Computed values

AlRu6Si in P4/mmm; PBEsol; DOS within ~0.2 eV of EF 1.602 states/eV per atom
PtIrCe in Imma; PBEsol; DOS within ~0.2 eV of EF 1.552 states/eV per atom